[r2SCAN+rVV10//rev-vdW-DF2] the reaction Ru(acac)2(CO)2* → Ru(acac)(CO)2* + acac* on Ru(10-15) precovered with 10.6 B per nm², 1.69 nm² cell, acac: acetylacetonate (remark: the same calculation in rev-vdW-DF2 missed its lab check on clean surfaces' barriers; the surface itself rearranges; the barrier may be too high, as the path starts above the reactants' lowest state; the search may have missed a lower arrangement of the layer; DFT didn't follow the whole path): activation barrier relative to the adsorbed reactant = 0.58 eV
[r2SCAN+rVV10//rev-vdW-DF2] reaction Ta((CH3)3CN)(N(CH3)2)3(NH3)* → Ta((CH3)3CN)(HN(CH3)2)(N(CH3)2)2(NH2)* on N-terminated ε-TaN(10-11) (remark: the same calculation in rev-vdW-DF2 missed its lab check; a pose with a barely broken bond is lower; further bonds break past the saddle): activation barrier relative to the adsorbed reactant = 1.04 eV
[r2SCAN+rVV10//rev-vdW-DF2] decomposition of CoH(PF3)4* to Co(PF3)4* + H* over Co/Si-terminated CoSi(100) in the presence of preadsorbed atomic iodine (3.8 atoms/nm²), surface cell area 1.56 nm² (remark: the same calculation in rev-vdW-DF2 missed its lab check on clean surfaces' barriers; the search may have missed a lower arrangement of the layer; the slab's lower magnetic state isn't used): activation barrier relative to the adsorbed reactant = 0.82 eV
[r2SCAN+rVV10//rev-vdW-DF2] CCO* dissociating to C2* + O* on Al/Cu-terminated η2-CuAl(001) (b < c < a) (remark: the same calculation in rev-vdW-DF2 missed its lab check; the surface itself rearranges): activation barrier relative to the adsorbed reactant = 0.90 eV
[RPBE//rev-vdW-DF2] the reaction TiBr* → Ti* + Br* on Si/Ti-terminated C54-TiSi2(131) (axes a < b < c): activation barrier relative to the adsorbed reactant = 0.76 eV
[RPBE//rev-vdW-DF2] reaction Mo(PhEt)2* → Mo(cyclo[C(CHCH3)CHCHCHCHCH])(PhEt)* + H* on Mo(110) precovered with 4.6 NH per nm², 1.75 nm² cell, PhEt: ethylbenzene (remark: the barrier may be far too high, as the path may not begin at the reactant's lowest pose; the reactant is unbound in this method, so this means little): activation barrier relative to the adsorbed reactant = 0.47 eV
[r2SCAN+rVV10//rev-vdW-DF2] Si(CH3)2(OC(CH3)(CHC(CH3)(O)))* → Si(CH3)(OC(CH3)(CHC(CH3)(O)))* + CH3* on the Pt(111) surface (remark: the same calculation in rev-vdW-DF2 missed its lab check): activation barrier relative to the adsorbed reactant = 0.40 eV
[rev-vdW-DF2] Si3H8* → SiH3SiH2SiH2* + H* on the Si-terminated NbSi2(10-12) surface with 3.9 N(CH3)2/nm² preadsorbed, surface cell area 1.53 nm² (remark: this method missed its lab check on clean surfaces' barriers; an adsorbed state may be short-lived; it may split as it lands; the surface itself rearranges; the layer rearranges into a higher form than its reference, and a lower one may exist): activation barrier relative to the adsorbed reactant = 0.01 eV
[RPBE//rev-vdW-DF2] reaction C6H6* → cyclo[CCHCHCHCHCH]* + H* on Si-terminated Mo5Si3(110) (remark: the reactant is unbound in this method, so this means little): activation barrier relative to the adsorbed reactant = 0.48 eV
[rev-vdW-DF2] reaction IrCp(CO)2* → Ir(CO)2* + (Cp)* on Ir(111) precovered with 3.7 NH per nm², surface cell area 1.61 nm² (remark: this method missed its lab check on clean surfaces' barriers; an adsorbate's ring lies on the surface, and has nearly left its metal; the layer has a lower arrangement that the search missed; the search may have missed a lower arrangement of the layer): activation barrier relative to the adsorbed reactant = 0.44 eV
[optB88-vdW//rev-vdW-DF2] reaction Rh(MeCp)(chd)* → Rh(MeCp)* + chd* on Rh(111) precovered with 10.2 H per nm², 1.57 nm² cell, chd: 1,3-cyclohexadiene (remark: the same calculation in rev-vdW-DF2 missed its lab check on clean surfaces' barriers; the saddle is mainly another motion than the bond's breaking): activation barrier relative to the adsorbed reactant = 1.33 eV
[r2SCAN+rVV10//rev-vdW-DF2] WOCl4* dissociation to WCl4* + O* on the (112) face of Si-terminated tetragonal WSi2 carrying 3.2 N(CH3)2 per nm², surface cell area 1.24 nm² (remark: the same calculation in rev-vdW-DF2 missed its lab check on clean surfaces' barriers; the barrier may be far too high, as the path may not begin at the reactant's lowest pose; the surface itself rearranges; the path may rise further; only an estimate, as no saddle converged): activation barrier relative to the adsorbed reactant = 1.49 eV
[rev-vdW-DF2] Si2Cl6* → SiCl2SiCl3* + Cl* over Si-terminated CoSi2(111) in the presence of 3.4 acetylacetonate (acac) per nm², 1.49 nm² cell, acac: acetylacetonate (remark: this method missed its lab check on clean surfaces' barriers; the surface itself rearranges; the layer rearranges into a lower form than its reference; the layer has a lower arrangement that the search missed; counts from the reactant's rearranged layer; the top may be too high, as its layer is in a higher form than the reactant's; the barrier may be too low, as DFT didn't follow the whole path): activation barrier relative to the adsorbed reactant = 1.01 eV
[RPBE//rev-vdW-DF2] the reaction cyclo[C(CH2)CCHCHCH]* → cyclo[CCCHCHCH]* + CH2* on Si-terminated ZrSi2(021) (axes c < a < b) (remark: the barrier may be far too high, as the path may not begin at the reactant's lowest pose): activation barrier relative to the adsorbed reactant = 1.40 eV
[RPBE//rev-vdW-DF2] Al(C2H5)Cl* → Al(C2H5)* + Cl* on the Al-terminated Ni2Al3(10-11) surface: activation barrier relative to the adsorbed reactant = 0.00 eV
[optB88-vdW//rev-vdW-DF2] dissociation of adsorbed AlH(CH3)2 into adsorbed Al(CH3)2 and H on N(CH3)2-precovered Al/Sc-terminated Al3Sc(111) (4.3 N(CH3)2/nm²), surface cell area 1.16 nm² (remark: the same calculation in rev-vdW-DF2 missed its lab check on clean surfaces' barriers): activation barrier relative to the adsorbed reactant = 0.31 eV, reverse reaction barrier with respect to separately adsorbed products = 0.34 eV
[optB88-vdW//rev-vdW-DF2] H loss from Si3H8* to give SiH3SiH2SiH2* and H* on the Si-terminated (10-12) facet of TaSi2 already carrying 9.2 Cl adatoms per nm², surface cell area 1.53 nm² (remark: the same calculation in rev-vdW-DF2 missed its lab check on clean surfaces' barriers; the surface itself rearranges; an adsorbed state may be short-lived; it may split as it lands; the layer has a lower arrangement that the search missed; the layer rearranges into a higher form than its reference, and a lower one may exist; may include a further rebuilding of the surface; the layer is metastable; getting through the layer probably has a higher barrier): activation barrier relative to the adsorbed reactant = 1.12 eV
[r2SCAN+rVV10//rev-vdW-DF2] the reaction CH2NH2* → CHNH2* + H* on Al/Cu-terminated θ-CuAl2(101) (remark: the same calculation in rev-vdW-DF2 missed its lab check): activation barrier relative to the adsorbed reactant = 1.26 eV
[r2SCAN+rVV10//rev-vdW-DF2] decomposition of surface-bound SiH2I2 to surface-bound SiHI2 and H on Si-terminated PtSi(011) (b < a < c) bearing an F precoverage of 10.1 per nm², surface cell area 1.58 nm² (remark: the same calculation in rev-vdW-DF2 missed its lab check on clean surfaces' barriers; the surface itself rearranges; the layer rearranges into a lower form than its reference; an adsorbed state may be short-lived; it may split as it lands; the layer has a lower arrangement that the search missed; counts from the reactant's rearranged layer; the top may be too high, as its layer is in a higher form than the reactant's; may include a further rebuilding of the surface): activation barrier relative to the adsorbed reactant = 0.22 eV
[RPBE//rev-vdW-DF2] reaction NiH(tmeda)Cl* → Ni(tmeda)Cl* + H* on Ni(111), tmeda: tetramethylethylenediamine: activation barrier relative to the adsorbed reactant = 0.17 eV
[RPBE//rev-vdW-DF2] the reaction Al(C2H5)Br2* → AlBr2* + C2H5* on Al-terminated D023-ZrAl3(110) (remark: the saddle is mainly another motion than the bond's breaking): activation barrier relative to the adsorbed reactant = 0.38 eV, energy of the activated complex relative to the reactant in the gas phase = -0.71 eV
[rev-vdW-DF2] reaction HfH(cyclo[CCHCHCHCH])Cp(NH)* → Hf(cyclo[CCHCHCHCH])Cp(NH)* + H* on Hf/N-terminated HfN(100) (remark: this method missed its lab check): activation barrier relative to the adsorbed reactant = 0.67 eV
[r2SCAN+rVV10//rev-vdW-DF2] the reaction Ni(Me-amd)2* → Ni(CH3NC(CH3)NCH2)(Me-amd)* + H* on Al/Ni-terminated NiAl(110) precovered with 2.4 Me-amd per nm², 1.64 nm² cell, Me-amd: N,N'-dimethylacetamidinate (remark: the same calculation in rev-vdW-DF2 missed its lab check on clean surfaces' barriers; an adsorbed state may be short-lived): activation barrier relative to the adsorbed reactant = 1.08 eV
[r2SCAN+rVV10//rev-vdW-DF2] elementary step SiCl2CH2CHCH2* → CH2CHCH2* + SiCl2* over (Ni,Si)-terminated NiSi(010) indexed with b < a < c (remark: the same calculation in rev-vdW-DF2 missed its lab check; the saddle has no imaginary mode on a rigid slab): activation barrier relative to the adsorbed reactant = 1.25 eV
[rev-vdW-DF2] elementary step NiCl2* → NiCl* + Cl* on δ-phase Ni2Si(100) in the b < a < c axis setting (Ni termination) with I pre-adsorbed at 5.7 per nm², surface cell area 1.05 nm² (remark: this method missed its lab check on clean surfaces' barriers; it may split as it lands; the barrier may be too low, as DFT didn't follow the whole path): activation barrier relative to the adsorbed reactant = 0.89 eV
[optB88-vdW//rev-vdW-DF2] reaction AlH(CH3)2* → AlH(CH3)* + CH3* on Al-terminated RuAl(100) precovered with 2.5 acac per nm², 1.61 nm² cell, acac: acetylacetonate (remark: the same calculation in rev-vdW-DF2 missed its lab check on clean surfaces' barriers; the layer rearranges into a higher form than its reference, and a lower one may exist): activation barrier relative to the adsorbed reactant = 1.11 eV, reverse reaction barrier with respect to separately adsorbed products = 2.01 eV, energy of the activated complex relative to the reactant in the gas phase = -0.49 eV
[RPBE//rev-vdW-DF2] the reaction HCHO* → CH2* + O* on Si-terminated HfSi(210) (axes b < c < a): activation barrier relative to the adsorbed reactant = 0.91 eV, energy of the activated complex relative to the reactant in the gas phase = -0.29 eV
[rev-vdW-DF2] SiH3N(CH3)2* → N(CH3)2* + SiH3* on MnP-type RhSi(011) (axes b < a < c), Si termination, 12.6 Si per nm² precoverage, surface cell area 1.58 nm² (remark: this method missed its lab check on clean surfaces' barriers; the surface itself rearranges; the search may have missed a lower arrangement of the layer; DFT didn't follow the whole path): activation barrier relative to the adsorbed reactant = 0.45 eV, reverse reaction barrier with respect to separately adsorbed products = 1.02 eV, energy of the activated complex relative to the reactant in the gas phase = -0.38 eV
[optB88-vdW//rev-vdW-DF2] reaction AlH3(N(CH3)3)* → AlH3* + N(CH3)3* on Al/Ir-terminated IrAl(110) precovered with 3.9 Al per nm², surface cell area 1.02 nm² (remark: the same calculation in rev-vdW-DF2 missed its lab check on clean surfaces' barriers; the surface itself rearranges; the barrier may be far too high, as the path may not begin at the reactant's lowest pose; only an estimate, as no saddle converged): activation barrier relative to the adsorbed reactant = 0.82 eV
[RPBE//rev-vdW-DF2] reaction SiN(CH3)2* → N(CH3)2* + Si* on Ru/Si-terminated CsCl-type RuSi(110) precovered with 6.2 C per nm², surface cell area 0.97 nm² (remark: the surface itself rearranges; the layer rearranges into a higher form than its reference, and a lower one may exist; an adsorbed state may be short-lived; the saddle has no imaginary mode on a rigid slab; may include a further rebuilding of the surface; the barrier may be too low, as DFT didn't follow the whole path; the saddle is mainly another motion than the bond's breaking): activation barrier relative to the adsorbed reactant = 0.72 eV
[optB88-vdW//rev-vdW-DF2] decomposition of AlI3* to AlI2* + I* on the Al/Co termination of CoAl(110) in the presence of preadsorbed aluminum (14.3 atoms/nm²), surface cell area 0.91 nm² (remark: the same calculation in rev-vdW-DF2 missed its lab check on clean surfaces' barriers): activation barrier relative to the adsorbed reactant = 0.06 eV, energy of the activated complex relative to the reactant in the gas phase = -2.73 eV, ΔΔE_TS (covered − clean, each vs. gas phase) = 0.54 eV
[optB88-vdW//rev-vdW-DF2] elementary step Ti(CH2)* → Ti* + CH2* on the Si/Ti-terminated Ti5Si3(0001) slab (remark: the same calculation in rev-vdW-DF2 missed its lab check; the program warned about an electronic state; the saddle has no imaginary mode on a rigid slab): activation barrier relative to the adsorbed reactant = 0.03 eV